First-principles data

wurtzite GaN [P63mc], Fe on Ga's site next to Li on Ga's site, charge 0, spin 5/2, about C1 symmetry, nucleus: Ga with 4 N at 1.93 to 1.95 Å, 4.51 Å from the atom with the most spin; HSE06 (remark: the ground state is unsure; may be spin-contaminated; the isotropic part lacks core polarization); ⁶⁹Ga A-tensor eigenvalue of least magnitude: -20.4 MHz; intermediate-magnitude principal value of the ⁶⁹Ga hyperfine tensor: -21.1 MHz; largest-magnitude principal value of the ⁶⁹Ga hyperfine tensor: -21.3 MHz
monoclinic Ga₂O₃, Be_{Ga}–Li_{Ga} pair, charge -2, spin 1/2, on the Ga site with 4 O at a mean 1.84 Å and the Ga site with 6 O at a mean 2.00 Å, about C1 symmetry, nucleus: Ga with 4 O at 1.81 to 1.86 Å, 3.37 Å from the atom with the most spin; HSE06 (remark: the isotropic part lacks core polarization); ⁶⁹Ga A-tensor eigenvalue of least magnitude: -5.70 MHz; intermediate-magnitude principal value of the ⁶⁹Ga hyperfine tensor: -6.99 MHz; largest-magnitude principal value of the ⁶⁹Ga hyperfine tensor: -7.11 MHz
zinc-blende GaP [F-43m], V_{P}–Hᵢ pair, charge +1, spin 1/2, about Cs symmetry, nucleus: Ga with 3 P at 2.31 to 2.32 Å, 4.03 Å from the atom with the most spin, mean of 2 alike; HSE06 (remark: this charge is never the stable one; the isotropic part lacks core polarization); ⁶⁹Ga A-tensor eigenvalue of least magnitude: 36.5 MHz; intermediate-magnitude principal value of the ⁶⁹Ga hyperfine tensor: 37.8 MHz; largest-magnitude principal value of the ⁶⁹Ga hyperfine tensor: 82.1 MHz